Computed values

According to PBEsol on r2SCAN geometries, interstitial B at the coherent twin boundary on (10-11) in Ru [P63/mmc] (remark: not checked against measurements) has an E_seg at the most favorable fault site, negative for attraction to the fault of -0.503 eV.
According to DFT-PBEsol, S at the Σ11 (332)[1-10] symmetric tilt grain boundary in bcc Mo (one solute atom per 0.93 nm²) (remark: the same calculation in r2SCAN missed its lab check) has a segregation energy at the most stable site, relative to a substitutional site in bulk Mo (negative = favorable segregation) of -1.93 eV.
According to rev-vdW-DF2, the reaction SiClCH2CHCH2* → SiCH2CHCH2* + Cl* on Ni/Si-terminated NiSi(111) (remark: not checked against measurements; the surface itself rearranges; a pose that displaces a surface atom is lower) has an energy change of the surface reaction, each species adsorbed on its own of -0.22 eV.
According to optB88-vdW//rev-vdW-DF2, bond cleavage in Ta(NH2)I* yielding Ta(NH2)* + I* on ε-TaN(10-11) terminated by N atoms (remark: the same calculation in rev-vdW-DF2 missed its lab check) has a reaction barrier measured from the adsorbed reactant of 0.13 eV.
According to optB88-vdW//rev-vdW-DF2, the reaction CH* + O* → OH* + C* on Ni(111) (remark: not checked against measurements) has an energy change of the surface reaction, each species adsorbed on its own of 0.67 eV.
According to transition-state theory with Eckart tunneling on ωB97M-V//ωB97X-D3(BJ), the gas-phase protolysis RuCp2 + N2H4 → Ru(NH2NH)Cp + CpH (remark: this method missed its lab check on rates; part of the path wasn't followed, so the barrier may be higher) has a log10(k_∞/k_coll) at 100 °C of -32.7, a log10(k_∞/k_coll) at 200 °C of -26.8, a log10(k_∞/k_coll) at 300 °C of -22.9 and a log10(k_∞/k_coll) at 400 °C of -20.1.
At the one-shot HSE06 on r2SCAN+rVV10 orbitals and geometries level, a freestanding (001)-oriented brookite (Pbca) TiO2 film 5 cation layers thick (clean slab, indexed to a 9.2 × 5.4 × 5.1 Å bulk cell) (remark: not checked against measurements; one-shot gaps come out too wide in this compound; the k-mesh can miss a band edge) shows an electron affinity referenced to the mean vacuum level of the two surfaces of 3.89 eV and a calculated energy gap (counting any surface states) of 4.36 eV.
At the transition-state theory on r2SCAN+rVV10 level, the reaction Si-H + H2O → Si-OH + H2 of one molecule with one Si-H bond in hydrogenated amorphous silicon, with 10% H (modelled as H12Si108) (at one 1.5 Å bond picked for a low transition state, with the attacked Si bonded to H at 1.50, Si at 2.30, Si at 2.32 and Si at 2.32 Å, and the leaving H to 1 Si) (remark: not checked against measurements; a learned potential made the glass; some cells of the glass have a lower form; may be several orders of magnitude too high; no tunnelling or back reaction) shows a log₁₀ of the pseudo-first-order rate constant per bond in s⁻¹, in equilibrium with gas at 1 bar and 25 °C of -14.7.
According to LC-ωPBE-D3(BJ)/SMD//B3LYP-D4, the splitting of the Nb–N bond of NbO(OH)2-NHNbO(OH)2 (a molecular model of the oxidised surface of niobium nitride) on reaction with HCl in water (via initial addition of the incoming ligand to the metal, 1 M etchant as a preformed complex, 3 added explicit waters) (remark: this method missed its lab check; the change with temperature is unreliable; rough, as its top isn't a saddle; the metal has fewer neighbors than in many solids, so may react far more easily than its film; the metal may hold too few waters; ωB97M-V's barriers on metals are below measured ones; forms with a further bridge, which can be much lower, were left out) has a per-bond log10 TST rate (rate in s⁻¹) for 1 M preassociated etchant at T = 80 °C of 7.9.
At the rev-vdW-DF2 level, adsorbed CH3C on Hf/N-terminated HfN(100) (remark: this method missed its lab check; the program warned about an electronic state) shows an E_form using CH4 gas and H2 gas as references of 2.75 eV.
At the harmonic transition-state theory on rev-vdW-DF2 level, the fragmentation SiI2N(CH3)2(a) → N(CH3)2(a) + SiI2(a) on (210)-oriented TiSi with silicon termination (axis convention b < c < a) (remark: this method missed its lab check on barriers; a bond is so stretched that an adsorbate may be little more than its pieces; the barrier may be too low, as DFT didn't follow the whole path) shows a log10 k_b (s⁻¹ per site, unit coverages) at 300 °C of 1.8.
At the r2SCAN+rVV10 level, (La, Ta)-codoped t-HfO2 (P42/nmc) with dopants on 6.25% and 6.25% of cation sites, respectively (zero stress, one Hf28La2Ta2O64 special quasirandom structure (SQS)) (remark: not checked against measurements; the tetragonal cell is distorted, and is tetragonal only on average) shows a Hill-averaged bulk modulus of 195 GPa and a shear modulus (Voigt–Reuss–Hill average) of 61 GPa.